DFT results

Ni5Si (Cmmm), (131) surface / r2SCAN / surface energy γ: 2.0 J/m2
chalcopyrite silver aluminum telluride(1 1 0) surface / r²SCAN+rVV10 / surface energy γ: 0.4 J/m2
fluorite-type CoSi2 (Fm-3m), (111) surface, no spin / PBEsol / surface energy γ: 1.7 J/m2
Ba2AsS3I(0 1 0) surface (Pnma) / r²SCAN+rVV10 / surface energy γ: 0.4 J/m2